With PBE, we obtain for SnHgSTe in R3m a formation energy from the elements of -0.1 eV/atom.

Calculations on Ta₃Al₅ in Pmmm, #47 with PET-OMAD-S (machine-learned potential) yield a formation energy from the elements of -0.2 eV/atom.

Calculations on LiCH₃Se₃ in Pna2₁, #33 with r2SCAN+D3(BJ) yield a formation energy from the elements of -0.1 eV/atom.

Calculations on Fe3CoPt3Ni5 in Pmm2 with PBEsol yield a formation energy from the elements of -0.1 eV/atom.

Calculations on Hg2PBr in R-3m with PBE+D3(BJ) yield a formation energy from the elements of 0.0 eV/atom.

Calculations on SrSiSb in R3, #146 with PET-OMAD-S (machine-learned potential) yield a formation energy from the elements of -0.4 eV/atom.

With revTPSS, we obtain for HfZrO4 in R-3m (remark: doubtful: it includes the strain energy of another functional's geometry) a formation energy from the elements of -3.5 eV/atom.

Calculations on LaLu₂TiO₆ in P3m1, #156 with PBE yield a formation energy from the elements of -3.2 eV/atom.